{"compound": "4H-SiC(1-100)/SiO2 interface structure", "system": "C atom (bonded to 1 C at 1.29 Å and 2 Si at 1.84 to 1.86 Å; bonded to the added C; 0.7 Å into the amorphous SiO2 from the interface) at interstitial C (charge +2; 1.6 Å into the amorphous SiO2 from the interface) in a stack", "method": "hybrid DFT (HSE06)", "remark": "one small model of the interface; includes a wider rearrangement of the stack; atoms move off their sites", "intrinsic-atomic-orbital (IAO) charge of C (ground state) [e]": -0.85}